compound, symmetry, case, method, remark, result
AlCo₂Si₂, P-3m1, +1% (0001) biaxial strain, HSE06, without LO-TO splitting, highest zone-center phonon 445 cm-1
CuIn3P2Se2, P-4m2, -, PBEsol, -, lowest optical phonon at the zone centre (negative if imaginary) 46.85 cm⁻¹